DFT results

monoclinic TaTiSn$_2$Se$_8$ (#12)
functional: TPSS
remark: doubtful: it includes the strain energy of another functional's geometry
formation energy: -0.66 eV/atom

hexagonal Ag$_3$Sn (#194)
functional: AM05
remark: doubtful: it includes the strain energy of another functional's geometry
formation energy: -0.04 eV/atom
measured: Ag3Sn (ε, Pmmn): formation enthalpy -16.7 kJ/mol (298 K, nominal composition Ag0.744Sn0.256, tin solution calorimetry)

rhombohedral Ba$_3$ZnSe$_4$ (#167)
functional: r²SCAN
formation energy: -1.97 eV/atom

hexagonal LuPt$_5$ (#191)
functional: PET-OMat-S (machine-learned potential)
formation energy: -0.65 eV/atom

VCr2 (P21/m)
functional: SCAN
remark: doubtful: it includes the strain energy of another functional's geometry
formation energy: 0.12 eV/atom

tetragonal LiAlSiS$_4$ (#82)
functional: GGA-PBEsol
formation energy: -1.02 eV/atom

AgKMnTe2 (#119)
functional: r²SCAN
remark: doubtful: it includes the strain energy of another functional's geometry
formation energy: -0.73 eV/atom

tetragonal V$_3$Co$_2$ (#123)
functional: r²SCAN
remark: doubtful: it includes the strain energy of another functional's geometry
formation energy: -0.13 eV/atom

kaliochalcite (KH$_3$Cu$_2$S$_2$O$_{10}$)
functional: GGA-PBEsol
formation energy: -1.30 eV/atom

monoclinic FePd$_2$PtNi$_4$ (#10)
functional: BEEF-vdW
remark: doubtful: it includes the strain energy of another functional's geometry
formation energy: -0.02 eV/atom

trigonal Ti$_2$FeF$_9$ (#164)
functional: r²SCAN
remark: doubtful
formation energy: -3.33 eV/atom

trigonal Hf$_2$Sn$_3$S$_2$Se$_8$ (#156)
functional: r²SCAN+D3(BJ)
formation energy: -0.93 eV/atom

tetragonal Ta$_4$Fe$_2$NiPdSn$_4$ (#82)
functional: r²SCAN
formation energy: -0.15 eV/atom

MnFe2Pt (I-4m2)
functional: LDA
remark: not the ground state; doubtful
formation energy: -0.09 eV/atom

monoclinic Ba$_2$Zn$_2$Pb (#15)
functional: HSE06
formation energy: -0.34 eV/atom

AlB2P2Sb (P3m1)
functional: HSE06
remark: doubtful: it includes the strain energy of another functional's geometry
formation energy: -0.06 eV/atom

triclinic TiSnSe$_4$O$_{12}$ (#2)
functional: r²SCAN
formation energy: -1.42 eV/atom

orthorhombic C$_8$H$_6$I$_2$N$_2$ (#29)
functional: LDA
remark: doubtful: it includes the strain energy of another functional's geometry
formation energy: -0.06 eV/atom

hexagonal Y$_3$PdNiCuIn$_3$ (#174)
functional: GGA-PBEsol
formation energy: -0.63 eV/atom

orthorhombic Y$_3$BiO$_7$ (#63)
functional: SevenNet-0 (machine-learned potential)
formation energy: -2.74 eV/atom

trigonal Ni$_3$AuSn$_2$ (#156)
functional: vdW-DF-cx
remark: doubtful: it includes the strain energy of another functional's geometry
formation energy: -0.07 eV/atom

Ag2CuPS4 (Ama2)
functional: LDA
remark: doubtful: it includes the strain energy of another functional's geometry
formation energy: -0.25 eV/atom

trigonal Sn$_6$Ge$_5$Pb (#156)
functional: rSCAN
remark: doubtful: it includes the strain energy of another functional's geometry
formation energy: 0.15 eV/atom

rhombohedral MoPt$_2$Al$_4$ (#166)
functional: r²SCAN
formation energy: -0.77 eV/atom

TiPtTe4 (P2/m)
functional: PET-OMat-S (machine-learned potential)
remark: doubtful: it includes the strain energy of another functional's geometry
formation energy: -0.46 eV/atom

RuCo2Pt5Ni2 (P2/m)
functional: r²SCAN
remark: doubtful
formation energy: -0.09 eV/atom

Gd2AgPtAl8Ge4 (C2/m)
functional: SevenNet-l3i5 (machine-learned potential)
formation energy: -0.50 eV/atom

FeNi5 (P-62m)
functional: r²SCAN
remark: doubtful: it includes the strain energy of another functional's geometry
formation energy: -0.04 eV/atom

cubic CaLu$_2$O$_4$ (#227)
functional: MS1
formation energy: -3.47 eV/atom

rhombohedral MnCr$_2$PbSe$_6$ (#146)
functional: TM
remark: doubtful: it includes the strain energy of another functional's geometry
formation energy: -0.42 eV/atom

orthorhombic SnHg$_3$Se$_2$Te$_2$ (#35)
functional: PET-MAD-S 1.6+D3(BJ) (machine-learned potential)
formation energy: -0.19 eV/atom

cubic Cs$_2$InCrI$_6$ (#225)
functional: PET-OMat-S (machine-learned potential)
remark: not the ground state
formation energy: -1.02 eV/atom